Simulation summary

Cu₃CsO₂ (P3̄m1)
functional: SevenNet-l3i5 (machine-learned potential)
lowest optical phonon frequency at Γ (imaginary shown as negative): 34.26 cm-1

Co₃Rh (R3̄m)
functional: PET-OMat-S (machine-learned potential)
lowest optical phonon frequency at Γ (imaginary shown as negative): 92.66 cm-1

In₃BP₂As₂ (Pm)
functional: PET-OMat-S (machine-learned potential)
lowest optical phonon frequency at Γ (imaginary shown as negative): -89.58 cm-1

Zn2STe (P3m1)
functional: PET-OMat-S (machine-learned potential)
lowest optical phonon frequency at Γ (imaginary shown as negative): 42.91 cm-1